First-principles data

When a free-standing (110) film of 8 cation layers cut from tetragonal (P42/nmc) HfO2 (indexed on a 3.6 × 3.6 × 5.2 Å cell, bare) is calculated with HSE06 on r²SCAN+rVV10 geometries (remark: not checked against measurements; it may have no barrier to the lower form; only metastable; the k-mesh can miss a band edge), the IP (average of both sides) is 8.25 eV, the Eea averaged over the two sides is 2.99 eV and the calculated VBM–CBM gap (counting any surface states) is 5.27 eV. We ran HSE06 on r²SCAN+rVV10 geometries on the 5-cation-layer CeO2(110) slab (fluorite, Fm-3m) in vacuum (unpassivated) (remark: this method missed its lab check; the k-mesh can miss a band edge) and found that its bulk-referenced ionization potential (average of the two surfaces) is 6.08 eV.